DFT results

Calculations on C10H7CuN7O [#2] with r2SCAN+rVV10 yield a quadrupole coupling size (O) of 8.71 MHz and a highest NQR line (O) of 2.32 MHz. Calculations on RbCaCeBr6 [#163] with r2SCAN+U yield a quadrupole coupling size (Ca) of 0.0092 MHz, a highest NQR line (Ca) of 0.002 MHz, a field gradient Vzz (Br) of -6.78 ×10²¹ V/m², a field gradient's asymmetry (Br) of 0.33, a quadrupole coupling size (Br) of 50.6 MHz and a highest NQR line (Br) of 25.8 MHz. Calculations on CaCl2 [Pbcn] with r2SCAN+rVV10 yield a quadrupole coupling size (Cl) of 8.52 MHz and a highest NQR line (Cl) of 4.44 MHz. With r²SCAN, we obtain for HfTiRu [#74] a quadrupole coupling size (Ti) of 17.2 MHz, a highest NQR line (Ti) of 3.69 MHz, a field gradient Vzz (Ru) of -11.0 ×10²¹ V/m², a field gradient's asymmetry (Ru) of 0.05, a quadrupole coupling size (Ru) of 122 MHz and a highest NQR line (Ru) of 36.6 MHz.